r2SCAN+rVV10 gives the reaction In* + 3 F* + NMe3(g) → In vacancy + InF3(NMe3)(g) at a top In atom (originally bonded to 6 F) on InF3(01-12) (1.17 nm² cell) (remark: not checked against measurements) an overall reaction energy per atom removed of 3.27 eV.

LAK predicts that interstitial N in a stack of monoclinic HfO2(010) between Mo(110) electrodes with 5.6 more O per nm² (9.4×10¹³ defects/cm² in monoclinic HfO2, 10.3 Å from the electrode's outermost atomic layer at interface 2) (remark: one site in one model; only one void was searched; not checked against measurements) has a formation energy at the electrode's Fermi level (against N2 molecules) of 3.55 eV.